Simulation summary

r²SCAN run on Hf2Ni21B6 [Fm-3m] (remark: the magnetic order is undecided) finished: net magnetization = 0.02 Bohr magnetons per atom